{"formula": "Al₈P₃As₂Sb₃", "sg": "P3m1", "xc": "PET-MAD-S 1.6 (machine-learned potential)", "C44 [GPa]": 30.64, "Hill-averaged Poisson ratio": 0.268, "Vickers hardness (empirical model) [GPa]": 5.400, "polycrystalline longitudinal sound velocity [km s⁻¹]": 5.662, "S-wave velocity of the polycrystalline material [km s⁻¹]": 3.189, "θD from elastic constants [K]": 364.6}